Simulation summary

formula & symmetry & system & method & remark & ΔE$_{sub}$ [eV] \\
\hline
Y$_{5}$Ge$_{3}$ & P6$_{3}$/mcm & Zr replacing Y (Zr$_{Y}$) (8-fold site), 1 in every 20 substituted & hybrid DFT (HSE06) & - & 0.53 \\
FePd$_{3}$ & P6$_{3}$/mmc & Co replacing Fe (Co$_{Fe}$), 1 in every 6 substituted & PET-OMat-S (machine-learned potential) & - & 0.59 \\
4H-Ge & - & Cd on a lattice site (Cd$_{Ge}$) (site 2 of 2), 1 in every 72 substituted & DFT-PBEsol & doubtful & 1.13 \\
CuIrS$_{2}$ & P2$_{1}$/m & Pt replacing Ir (Pt$_{Ir}$), 1 in every 8 substituted & DFT (r2SCAN) & - & 0.79 \\
Cd$_{3}$ZnS$_{3}$Se & Cm & In replacing Zn (In$_{Zn}$), 1 in every 4 substituted & DFT-PBEsol & - & 1.04 \\
Hf$_{4}$ZnGaN$_{2}$ & P$\bar{6}$m2 & Co replacing Zn (Co$_{Zn}$), 1 in every 4 substituted & DFT (r2SCAN) & doubtful & 1.11 \\
NbSe$_{2}$ & P6$_{3}$/mmc & Ru replacing Nb (Ru$_{Nb}$) (site 2 of 2), 1 in every 16 substituted & HSE06+D3(BJ) & doubtful: the cells may differ in a second way, such as a distortion that only some of them made, so their differences needn't come from the stated change & 0.57 \\
AuAg$_{2}$ & Fddd & Pd replacing Au (Pd$_{Au}$), 1 in every 8 substituted & r2SCAN+SOC & doubtful: it includes the strain energy of another functional's geometry & -0.09 \\
BiTaO$_{4}$ & Pnc2 & Ga replacing Bi (Ga$_{Bi}$), 1 in every 4 substituted & DFT (r2SCAN) & - & -0.83 \\
Pb$_{2}$TiNbO$_{6}$ & P4/mmm & Zr replacing Ti (Zr$_{Ti}$), 1 in every 4 substituted & hybrid DFT (HSE06) & - & -0.40 \\
Sr$_{3}$Mg$_{2}$ & P4/mbm & K replacing Sr (K$_{Sr}$) (14-fold site), 1 in every 24 substituted & PET-MAD-S 1.6 (machine-learned potential) & - & 0.44 \\
Ca4Rh3H12 & Im-3m & F substituting for H (1-fold site), 1 in 24 & DFT (r2SCAN) & - & -3.75 \\